{"formula": "phenol adsorbed on α-cristobalite SiO2(101) with 4.9 single silanols per nm²", "case": "not dissociated, surface concentration 0.61E14 cm-2", "xc": "HSE06-D3//r2SCAN+rVV10", "remark": "the same calculation in r2SCAN+rVV10 missed its lab check", "Ead (negative values indicate attraction to the surface) [eV]": -0.95}
{"formula": "HCl adsorbed on hydroxylated MgO(111), with 13.1 bridging OH per nm²", "case": "not dissociated, surface concentration 1.09E14 cm-2", "xc": "HSE06-D3//r2SCAN+rVV10", "remark": "not checked against measurements; at best metastable, as a reacted form is lower in r2SCAN+rVV10", "Ead (negative values indicate attraction to the surface) [eV]": -0.19}
{"formula": "adsorbed SF₆ on bare Ru(0001)", "case": "not dissociated, surface concentration 0.99E14 cm-2", "xc": "r2SCAN+rVV10", "remark": "this method missed its lab check; at best metastable, as a reacted form is lower in r2SCAN+rVV10", "Ead (negative values indicate attraction to the surface) [eV]": -0.31}
{"formula": "InMe3 adsorbed on Si(100)-(2×1), with one H on each dimer atom", "case": "not dissociated, surface concentration 0.85E14 cm-2", "xc": "rev-vdW-DF2//r2SCAN+rVV10", "remark": "not checked against measurements; at best metastable, as a reacted form is lower in r2SCAN+rVV10", "Ead (negative values indicate attraction to the surface) [eV]": -0.46}
{"formula": "SiClI₃ adsorbate on CoSi₂(111), Si-terminated", "xc": "RPBE//rev-vdW-DF2", "remark": "the same calculation in rev-vdW-DF2 missed its lab check", "adsorption energy, with more negative values meaning stronger binding [eV]": 0.32, "ΔE_form (ref. HCl(g), SiH₄(g), HI(g), H₂(g)) [eV]": -2.08}
{"formula": "acetic acid adsorbed on Si0.5Ge0.5(100)-(2×1), with one H on each dimer atom", "case": "not dissociated, surface concentration 0.82E14 cm-2", "xc": "RPA+rSE@PBEsol//r2SCAN+rVV10", "remark": "not checked against measurements; one random arrangement of the alloy; at best metastable, as a reacted form is lower in r2SCAN+rVV10", "Ead (negative values indicate attraction to the surface) [eV]": -0.39}
{"formula": "dicobalt hexacarbonyl tert-butylacetylene adsorbed on β-Si3N4(0001) with 6.0 NH2 and 6.0 NH per nm²", "case": "coverage 0.67 per nm², intact", "xc": "HSE06-D3//r2SCAN+rVV10", "remark": "not checked against measurements", "Ead (negative values indicate attraction to the surface) [eV]": -0.93}
{"formula": "CF4 adsorbed on bare bixbyite In2O3(111)", "case": "coverage 0.56 per nm², intact", "xc": "r2SCAN+rVV10", "remark": "not checked against measurements", "Ead (negative values indicate attraction to the surface) [eV]": -0.37}
{"formula": "SiH3(NMe2) adsorbed on chlorinated monoclinic HfO2(-111), with 2.3 terminal Cl and 6.9 bridging Cl per nm²", "case": "not dissociated, surface concentration 0.76E14 cm-2", "xc": "rev-vdW-DF2//r2SCAN+rVV10", "remark": "not checked against measurements", "Ead (negative values indicate attraction to the surface) [eV]": -0.40}
{"formula": "acetylacetone (enol) adsorbed on hydroxylated α-Al2O3(0001), with 15.3 bridging OH per nm²", "case": "not dissociated, surface concentration 0.73E14 cm-2", "xc": "rev-vdW-DF2//r2SCAN+rVV10", "remark": "not checked against measurements", "Ead (negative values indicate attraction to the surface) [eV]": -0.74}
{"formula": "Ti(OiPr)4 adsorbed on bare NiSi(010), in the setting Pnma, whose b is the shortest axis", "case": "coverage 0.44 per nm², intact", "xc": "vdW-DF2", "remark": "not checked against measurements; partly dissociated, with a bond stretched by over 18%; the thin slab distorts; the surface is metastable, as it has a lower form", "Ead (negative values indicate attraction to the surface) [eV]": -1.69}
{"formula": "TaCl₅ adsorbate on TaSi₂(10-12), Si-terminated", "xc": "rev-vdW-DF2", "remark": "this method missed its lab check", "adsorption energy, with more negative values meaning stronger binding [eV]": -1.81, "formation energy E_f with respect to solid tantalum and gaseous HCl and H₂ [eV]": -5.77}
{"formula": "Zr(NMe2)4 adsorbed on hydroxylated monoclinic ZrO2(-111), with 4.5 bridging OH per nm²", "case": "not dissociated, surface concentration 0.75E14 cm-2", "xc": "HSE06-D3//r2SCAN+rVV10", "remark": "not checked against measurements; a bond of the surface opens", "Ead (negative values indicate attraction to the surface) [eV]": -3.25}
{"formula": "SiHCl3 adsorbed on W(110), with half a layer of O in threefold hollows (2×1)", "case": "coverage 0.88 per nm², intact", "xc": "rev-vdW-DF2", "remark": "not checked against measurements; at best metastable, as a reacted form is lower in r2SCAN+rVV10", "Ead (negative values indicate attraction to the surface) [eV]": -0.42}
{"formula": "Al(N(CH₃)₂)2F on Al-terminated RuAl(100)", "xc": "optB88-vdW//rev-vdW-DF2", "remark": "the same calculation in rev-vdW-DF2 missed its lab check", "adsorption energy, with more negative values meaning stronger binding [eV]": -3.48, "ΔE_form, energy zero set by solid Al and CH₄, NH₃, HF and H₂ gases [eV]": -1.85}
{"formula": "adsorbed HF on Rh(211)", "xc": "r2SCAN+rVV10//rev-vdW-DF2", "remark": "the same calculation in rev-vdW-DF2 missed its lab check; the slab's lower magnetic state isn't used", "adsorption energy, with more negative values meaning stronger binding [eV]": -0.45}
{"formula": "AlMe2Cl on the clean (110) surface of molybdenum", "case": "not dissociated, surface concentration 0.89E14 cm-2", "xc": "RPA@PBEsol//r2SCAN+rVV10", "remark": "not checked against measurements; counts from the monomer, though the vapour can be largely dimers; at best metastable, as a reacted form is lower in r2SCAN+rVV10", "Ead (negative values indicate attraction to the surface) [eV]": -1.76}
{"formula": "TiCp(OMe)3 adsorbed on bare Cu(111)", "case": "not dissociated, surface concentration 1.14E14 cm-2", "xc": "vdW-DF2", "remark": "the same calculation in r2SCAN+rVV10 missed its lab check", "Ead (negative values indicate attraction to the surface) [eV]": -0.69}
{"formula": "Al(CH3CH(CH2)CH3)2(CH3) adsorbed on Al-terminated Al3Ta(110)", "xc": "RPBE//rev-vdW-DF2", "remark": "the same calculation in rev-vdW-DF2 missed its lab check; a bond is so stretched that an adsorbate may be little more than its pieces", "adsorption energy, with more negative values meaning stronger binding [eV]": 0.05, "formation energy E_f with respect to solid aluminum and gaseous CH₄ and H₂ [eV]": 7.17}
{"formula": "MoOI adsorbed on Si-terminated Mo3Si(110)", "xc": "RPBE//rev-vdW-DF2", "remark": "the same calculation in rev-vdW-DF2 missed its lab check", "adsorption energy, with more negative values meaning stronger binding [eV]": -4.00, "formation energy referenced to solid Mo and gas-phase HI, H₂O and H₂ [eV]": -1.29}
{"formula": "SiCl4 adsorbed on zinc-blende ZnS(110), with one H2S for each top Zn, a third of them split into SH and H", "case": "not dissociated, surface concentration 0.82E14 cm-2", "xc": "HSE06-D3//r2SCAN+rVV10", "remark": "not checked against measurements", "Ead (negative values indicate attraction to the surface) [eV]": -0.50}
{"formula": "Si₂H₆ adsorbed on a bare AlN(10-10) slab", "case": "not dissociated, surface concentration 1.08E14 cm-2", "xc": "rev-vdW-DF2//r2SCAN+rVV10", "remark": "not checked against measurements; at best metastable, as a reacted form is lower in r2SCAN+rVV10", "Ead (negative values indicate attraction to the surface) [eV]": -0.78}
{"formula": "OH on TiN(111) with the next N layer replaced by a full layer of O", "case": "not dissociated, surface concentration 1.08E14 cm-2", "xc": "vdW-DF2", "remark": "not checked against measurements; an idealized termination; a bond of the surface opens", "Ead (negative values indicate attraction to the surface) [eV]": -4.42}
{"formula": "H2O adsorbed on amorphous InGaZnO4 with 6.9 OH per nm²", "case": "coverage 0.86 per nm², intact", "xc": "RPA@PBEsol//r2SCAN+rVV10", "remark": "not checked against measurements; one small patch, and a learned potential made the glass; the surface is metastable, as it has a lower form", "Ead (negative values indicate attraction to the surface) [eV]": -0.82}